First-principles data

Within r²SCAN, CaTi2Te5 in P-1 (remark: without spin-orbit coupling) is found to have a theoretical E<sub>g</sub> of 0.09 eV.
Within a learned potential, on a structure that it relaxed and DFT didn't, Ta2Mo2C3 in R-3m (partner: Co(0001), face: (0 0 1)) is found to have an adhesion work with the cobalt (0001) surface predicted by a machine-learned interatomic potential on its own optimized geometry, without DFT optimization of 4.92 J/m2.
Within r2SCAN+rVV10, Al<sub>2</sub>HfSe<sub>5</sub> (aluminum hafnium selenide) in P2<sub>1</sub>/m is found to have a ΔE<sub>f</sub> of -1.17 eV/atom.
Within r2SCAN+U, CuVF<sub>3</sub> (copper vanadium fluoride) in P4mm is found to have a ΔE<sub>f</sub> of -2.48 eV/atom.